[HSE06] monoclinic HfO2 (P21/c), Ti on Hf's site next to interstitial O, charge -1, spin 1/2, about C1 symmetry, nucleus: O with 1 O at 2.03 Å and 3 Hf at 2.08 to 2.22 Å, 2.03 Å from the atom with the most spin (remark: this charge is never the stable one): net p spin on the atom (in its PAW sphere) = 0.338 electrons